Computed values

At the optB86b-vdW level, Re substituting for Pb in rock-salt PbTe [Fm-3m] (12.5% Re) (remark: doubtful: the moment doesn't fit the electron count, so bands are partly filled on this k-mesh) shows a net spin moment of the cell of 0.821 μB and a largest spin moment on one atom of 0.594 μB.

At the HSE06 level, the Mo2TaTi(110) surface [No. 99] (6.7 Å film) shows a work function of 4.78 eV.

At the HSE06 level, In incorporated on the Zn sublattice (In_Zn) in melilite-type ZnSr2Si2O7 (1 in 4) shows a substitution energy of 2.63 eV.

According to HSE06, Er incorporated on the Lu sublattice (Er_Lu) in zircon-type VLuO4 [No. 141] (1 in 6) has a calculated gap between filled and empty levels of 4.589 eV, a net spin moment of the cell of 3 μB and a largest spin moment on one atom of 2.975 μB.